tetragonal rutile SnO2, Nb_Sn-V_Sn complex, charge -2, spin 1/2, about C1 symmetry, nucleus: Sn with 6 O at 2.02 to 2.07 Å, 2.06 Å from the atom with the most spin; r²SCAN on HSE06 geometries (remark: the isotropic part lacks core polarization); isotropic ¹¹⁹Sn hyperfine coupling constant A_iso 262 MHz; anisotropic ¹¹⁹Sn hyperfine coupling constant b (A∥ = a + 2b) 5.45 MHz